Simulation summary

## short-circuit capacitor model of (001) Hf0.5Zr0.5O2 in the monoclinic P21/c structure, contacted on both sides by IrO2(100) with O termination, 8 cation planes thick, ordered alloy, clamped to the polar phase's lattice, twofold axis a along the polar phase's long axis, rutile IrO2 strained to fit the film, abrupt single-domain model, at the narrower of its two interfaces
r2SCAN+rVV10 results
remark: not checked against measurements; the film reconstructed here
areal density of contacts from the film's Zr to the electrode's Ir: 6.3 per nm²
shortest length of contacts from the film's Zr to the electrode's Ir: 2.93 Å
mean length of contacts from the film's Zr to the electrode's Ir: 3.28 Å

## a shorted capacitor of polar (Pca21) Hf0.5Zr0.5O2 (111) between Ir(111) electrodes, 6 cation planes thick, ordered alloy, fcc Ir strained to fit the film, abrupt single-domain model, polarization counted from cubic fluorite, with 1/2 O removed and 1/2 N added for each outermost cation at its top interface, polarized toward the top interface, at the interface that the polarization points toward
r2SCAN+rVV10 results
remark: not checked against measurements
areal density of contacts from the film's Zr to the electrode's Ir: 17.7 per nm²
shortest length of contacts from the film's Zr to the electrode's Ir: 2.71 Å
mean length of contacts from the film's Zr to the electrode's Ir: 3.33 Å
areal density of contacts from the film's Hf to the electrode's Ir: 17.7 per nm²
shortest length of contacts from the film's Hf to the electrode's Ir: 2.77 Å
mean length of contacts from the film's Hf to the electrode's Ir: 3.21 Å